According to HSE, the (100) β-lithium gallium oxide surface (8.1 Å film) has a calculated direct gap Eg,dir of 3.608 eV. In the lab, bulk LiGaO2 (Pna21) shows a band gap of 5.2 eV.
According to GGA-PBE, the (10-10) surface of Na2LiF3 (P-3m1) (8.2 Å film) has a CBM depth below vacuum of 1.7 eV.
According to GGA-PBE, an atomically thin sheet of TiHf3S8 (#164) (1 layer) has a CBM depth below vacuum of 5.6 eV.
According to rev-vdW-DF2, InGa2N3 (P63/mcm) has an E_f of 0.0 eV/atom.
According to HSE06@PBE, the (001) sodium antimonite surface (#15) (8.7 Å film) has a calculated energy gap of 2.9 eV.
At the GGA-PBE level, TaTiN2 (P4/mmm) shows an electronic DOS in a window of about ±0.4 eV centered on the Fermi energy of 0.434 states/eV per atom.
At the HSEsol level, calcium metavanadate (#12) shows a calculated direct gap Eg,dir of 4.314 eV.
At the r²SCAN level, a film with its surfaces parallel to the (111) planes of Ni3Pt (about 8 Å thick) shows a net magnetization of 0.7 Bohr magnetons per atom.
According to MACE-MPA-0 (machine-learned potential), an atomically thin sheet of Al4TeSeS2 has a mean 2D Young's modulus of 48.20 N/m.
At the GGA-PBEsol level, Mg2Zn3CdO6 (Cm) shows a density of 5.006 g/cm3, a ⟨dNN⟩ of 1.987 Å, a lattice constant a of 12.05 Å, a lattice constant b of 3.302 Å, a cell parameter along the c axis of 7.809 Å and a conventional unit-cell parameter β of 104.6 deg.
According to GGA-PBEsol, Ta substituting for W in hexagonal WC (P-6m2) (1 in 18) has a lattice constant a of 2.904 Å, a cell parameter along the c axis of 2.832 Å, an average distance from the dopant site to its 6 nearest neighbors of 2.223 Å and a volume change per atom of 0.521 %.
At the RPBE level, the (11-20) YAuS2 surface (#156) (11.0 Å film) shows a CBM depth below vacuum of 3.2 eV.
At the RPBE level, InAlAsBi (#25) shows a calculated energy separation between the highest filled and lowest empty states of 0.060 eV.
At the optB88-vdW level, hafnium germanate (#13) (remark: doubtful) shows a hole eff. mass (directional harmonic avg.) of 2.574 m₀.
According to HSEsol, the (11-20) TiSiC2 surface (#156) (6.5 Å film) has an ionization energy of 4.7 eV.
At the GGA-PBE level, the (110) VScSi4 surface (#22) (4.2 Å film) shows a ⟨dNN⟩ of 2.481 Å, a distance between the top and bottom atomic planes of the slab of 2.454 Å and a minimum nearest-neighbour distance of 2.456 Å.
At the optB88-vdW level, Ga2PN (P-4m2) shows a volume per atom of 16 Å3/atom.
At the GGA-PBE level, the (10-10) surface of α-NiS (P63/mmc) (12.0 Å film) shows a γ_surf of 0.4 J/m².
According to GGA-PBE, the (010) MoHfP2 surface (#44) (8.6 Å film) has a ⟨dNN⟩ of 2.478 Å, a distance between the top and bottom atomic planes of the slab of 7.035 Å and a minimum nearest-neighbour distance of 2.410 Å.
According to DFT-LDA, the (0001) D019 SnMg3 surface (5.1 Å film) has an electronic DOS in a window of about ±0.2 eV centered on the Fermi energy of 0.540 states/eV per atom.
At the GGA-PBEsol level, the (11-20) Zr2HfS6 surface (#164) (7.0 Å film) shows a CBM depth below vacuum of 4.8 eV.
At the GGA-PBE level, the (010) Al6As4SbP surface (#8) (18.4 Å film) shows a ⟨dNN⟩ of 2.455 Å, a distance between the top and bottom atomic planes of the slab of 16.89 Å and a minimum nearest-neighbour distance of 2.393 Å.
According to r²SCAN, a neutral vacancy on the Hf sublattice in hafnia (#137) (24-atom cell) has a mean radial shift ⟨Δr⟩ of the defect's first neighbours (negative if inward) of 0.026 Å and a displacement d_max of the most displaced host atom of 0.291 Å.
According to r2SCAN+rVV10, an atomically thin sheet of SnSb2Te4 (#166) (1 layer) has an ionization energy of 4.9 eV.